GGA-PBEsol run on Co3PtNi2 in I41/amd, (001) surface, 21.0 Å film finished: mean distance to the nearest neighbour = 2.464 Å, distance between the film's outermost nuclei = 19.27 Å, shortest distance between two atoms = 2.428 Å
r²SCAN run on Sc4Cu2ZnAl(11-20) surface in R-3m, t_film = 9.3 Å finished: mean distance to the nearest neighbour = 2.715 Å, distance between the film's outermost nuclei = 7.279 Å, shortest distance between two atoms = 2.624 Å
r²SCAN run on AgInSn3 in C2/m, (001) surface, 5.8 Å film finished: mean distance to the nearest neighbour = 2.764 Å, distance between the film's outermost nuclei = 3.185 Å, shortest distance between two atoms = 2.693 Å
GGA-PBEsol run on MoNiB2, (001) surface slab, film thickness ~13 Å, plane indexed on the ordered lattice, Ir replacing the outermost Ni atoms finished: mean distance to the nearest neighbour = 1.978 Å, height between the outermost atoms = 12.74 Å, distance from a replaced site to the nearest atom of the rest of the film = 2.095 Å
r²SCAN run on SrAuGa2Sn(010) surface in Imm2, t_film = 9.3 Å finished: mean distance to the nearest neighbour = 2.762 Å, distance between the film's outermost nuclei = 7.351 Å, shortest distance between two atoms = 2.511 Å
r²SCAN run on Zr2VSi2(100) surface in P4/mbm, t_film = 13.3 Å finished: mean distance to the nearest neighbour = 2.570 Å, distance between the film's outermost nuclei = 12.17 Å, shortest distance between two atoms = 2.404 Å
r²SCAN run on GaAl3N2P2 in Cm, (010) surface, 6.9 Å film finished: mean distance to the nearest neighbour = 1.966 Å, distance between the film's outermost nuclei = 6.335 Å, shortest distance between two atoms = 1.800 Å
r²SCAN run on TaPt(001) surface in Pmma, t_film = 10.0 Å finished: mean distance to the nearest neighbour = 2.748 Å, distance between the film's outermost nuclei = 7.912 Å, shortest distance between two atoms = 2.722 Å
r²SCAN run on TaW3N4(11-20) surface in P-6m2, t_film = 4.3 Å finished: mean distance to the nearest neighbour = 2.099 Å, distance between the film's outermost nuclei = 2.721 Å, shortest distance between two atoms = 2.076 Å
HSE06+D3 run on AgAuCl4 in C2/c, ultrathin sheet, 1L finished: mean distance to the nearest neighbour = 2.351 Å, height between the outermost atoms = 2.947 Å, lattice constant a = 4.183 Å, lattice constant b = 13.17 Å
r²SCAN run on Cu2P in Fm-3m, (111) surface, 15.6 Å film finished: mean distance to the nearest neighbour = 2.322 Å, distance between the film's outermost nuclei = 13.41 Å, shortest distance between two atoms = 2.242 Å
r²SCAN run on Zr2NiAsP(11-20) surface in P63/mmc, t_film = 7.6 Å finished: mean distance to the nearest neighbour = 2.448 Å, distance between the film's outermost nuclei = 6.259 Å, shortest distance between two atoms = 2.103 Å
r²SCAN run on Pd2Sn3(0001) surface in P63/mmc, t_film = 13.0 Å finished: mean distance to the nearest neighbour = 2.712 Å
GGA-PBEsol run on Pd2Ni2Zn3 in R-3m, (001) surface, 12.0 Å film finished: mean distance to the nearest neighbour = 2.432 Å, distance between the film's outermost nuclei = 10.50 Å, shortest distance between two atoms = 2.320 Å
r²SCAN run on Y2Cr2C3(010) surface in C2/m, t_film = 6.7 Å finished: mean distance to the nearest neighbour = 2.040 Å, distance between the film's outermost nuclei = 5.127 Å, shortest distance between two atoms = 1.841 Å
r²SCAN run on TiPtGe2(110) surface in Pmc21, t_film = 8.9 Å finished: mean distance to the nearest neighbour = 2.511 Å, distance between the film's outermost nuclei = 7.960 Å, shortest distance between two atoms = 2.450 Å
GGA-PBEsol run on PdNi(001) surface in C2/m, t_film = 17.3 Å finished: mean distance to the nearest neighbour = 2.503 Å, distance between the film's outermost nuclei = 15.80 Å, shortest distance between two atoms = 2.453 Å
GGA-PBEsol run on Cu3Au-type Ni3In(311) surface, t_film = 5.6 Å finished: mean distance to the nearest neighbour = 2.437 Å, distance between the film's outermost nuclei = 4.585 Å, shortest distance between two atoms = 2.341 Å
r²SCAN run on MgCu2In(10-10) surface in P63/mmc, t_film = 11.3 Å finished: mean distance to the nearest neighbour = 2.544 Å, distance between the film's outermost nuclei = 9.729 Å, shortest distance between two atoms = 2.365 Å
HSE run on Mg2GeO4(010) surface in Pbam, t_film = 9.0 Å finished: mean distance to the nearest neighbour = 1.903 Å, distance between the film's outermost nuclei = 7.718 Å, shortest distance between two atoms = 1.816 Å
r²SCAN run on ordered Mg0.5Hg0.5I(11-20) surface in R-3m, t_film = 6.1 Å finished: mean distance to the nearest neighbour = 2.919 Å, distance between the film's outermost nuclei = 4.460 Å, shortest distance between two atoms = 2.686 Å
r²SCAN run on Rh2MoO6(001) surface in P42/mnm, t_film = 13.5 Å finished: mean distance to the nearest neighbour = 1.919 Å, distance between the film's outermost nuclei = 11.89 Å, shortest distance between two atoms = 1.800 Å
HSE run on Mg2Cd3S3Se2 in Imm2, (100) surface, 6.2 Å film finished: mean distance to the nearest neighbour = 2.484 Å, distance between the film's outermost nuclei = 4.663 Å, shortest distance between two atoms = 2.384 Å
r2SCAN+rVV10 run on CrAlSe3 in P21/m, ultrathin sheet, 2L finished: mean distance to the nearest neighbour = 2.401 Å, height between the outermost atoms = 17.32 Å, mean spacing of the layers = 10.09 Å
r²SCAN run on Ti3PdNi2(110) surface in P4/mmm, t_film = 7.9 Å finished: mean distance to the nearest neighbour = 2.497 Å, distance between the film's outermost nuclei = 6.693 Å, shortest distance between two atoms = 2.427 Å
HSE run on RbHgBr3 in C2/m, (001) surface, 15.3 Å film finished: mean distance to the nearest neighbour = 2.791 Å, distance between the film's outermost nuclei = 13.30 Å, shortest distance between two atoms = 2.552 Å
r²SCAN run on La6CuSe5(010) surface in C2/m, t_film = 19.1 Å finished: mean distance to the nearest neighbour = 2.990 Å, distance between the film's outermost nuclei = 17.38 Å, shortest distance between two atoms = 2.818 Å
HSE run on LiLuS2(001) surface in I41/amd, t_film = 8.1 Å finished: mean distance to the nearest neighbour = 2.637 Å, distance between the film's outermost nuclei = 5.834 Å, shortest distance between two atoms = 2.578 Å
r²SCAN run on Mg2BiN in R-3m, (11-20) surface, 9.9 Å film finished: mean distance to the nearest neighbour = 2.313 Å, distance between the film's outermost nuclei = 8.542 Å, shortest distance between two atoms = 1.988 Å
rev-vdW-DF2 run on Re2S3Se in P-1, sheet, 1 layer finished: mean distance to the nearest neighbour = 2.390 Å, height between the outermost atoms = 3.546 Å, lattice constant a = 6.444 Å, lattice constant b = 6.586 Å
r²SCAN run on LaTiPt2Zn in I-4m2, (100) surface, 8.1 Å film finished: mean distance to the nearest neighbour = 2.629 Å, distance between the film's outermost nuclei = 6.114 Å, shortest distance between two atoms = 2.480 Å
r²SCAN run on TiCoNi2Al2 in Cmmm, (010) surface, 12.4 Å film finished: mean distance to the nearest neighbour = 2.464 Å, distance between the film's outermost nuclei = 10.38 Å, shortest distance between two atoms = 2.406 Å